Simulation summary

DFT-HSE06 predicts that the B_Ga-Ga_As associate in ZB GaAs (charge +1, spin 1/2, about Cs symmetry, nucleus: As with 4 Ga at 2.45 to 2.48 Å, 3.79 Å from the atom with the most spin, mean of 2 alike) (remark: probably depends on the cell's size; the isotropic part lacks core polarization; in a test radical the isotropic part was over 25% off the all-electron value) has a principal HFCC A(⁷⁵As), smallest in magnitude of 15.0 MHz, an intermediate-magnitude principal value of the ⁷⁵As hyperfine tensor of 17.2 MHz and an arsenic-75 hyperfine tensor eigenvalue with the largest absolute value of 53.8 MHz.